Simulation summary

PBE run on Ti3YLa2O9 (P-3m1, no. 164), under an applied pressure of 8 GPa finished: volume change = -3.941 %
PBE run on Ti2SnBa3O9 (P4/mmm, no. 123), under an applied pressure of 4 GPa finished: volume change = -2.434 %